{"formula": "free-standing (111) slab of polar orthorhombic (Pca21) ZrO2 with 5 cation layers", "case": "polar axis c, with 3 H2O taken up on each face and 1 × (H⁺ taken off on the positive face and H⁺ added on the negative face) per 46 Å² cell", "xc": "r2SCAN+rVV10", "remark": "not checked against measurements", "diagonal component of the surface stress tensor along the 7.17 Å cell edge (tension positive) [N/m]": 1.15, "surface stress ⊥ 7.17 Å cell edge (+ tensile, − compressive) [N/m]": 1.31, "absolute off-diagonal component of the surface stress tensor, with one axis along the 7.17 Å cell edge [N/m]": 0.35}